WC predicts that a neutral N interstitial in Na3BN2 (P21/c) (24-atom cell, from the pure elements) (remark: doubtful: it includes the strain energy of another functional's geometry) has a formation energy of 1.95 eV.

DFT (r2SCAN) predicts that PbBi (P4/mmm) has a cell volume per atom of 31.7 Å³ per atom.

DFT-PBEsol predicts that TaNbP2 (Pmm2) has a cell volume per atom of 15.5 Å³ per atom.

SevenNet-l3i5 (machine-learned potential) predicts that AuO2 (I41/amd) has a formation energy per atom of 0.30 eV per atom.

DFT-PBEsol gives the (010) surface of HfPtSi2 (Pmn2_1) (22.8 Å thick) a density of states within about 0.2 eV of the Fermi energy of 0.363 states/eV per atom.

optB86b-vdW gives the (110) surface of Ta2N (I4_1/amd) (4.6 Å thick) (remark: doubtful: it includes the strain energy of another functional's geometry) a surface energy σ of 3.32 J m⁻².

DFT (r2SCAN) gives a neutral niobium-site vacancy (V_Nb) (site 1 of 2) in TaNb4N5 (P-6m2) (40-site supercell) a mean outward NN displacement Δr around the defect of 0.077 Å and a greatest distance moved by any host atom of 0.159 Å.

AM05 gives a niobium substitutional on tantalum (Nb_Ta) in VTaC2 (R-3m) (1 of 7 replaced) (remark: doubtful: it includes the strain energy of another functional's geometry) a substitution energy E_sub of 0.33 eV.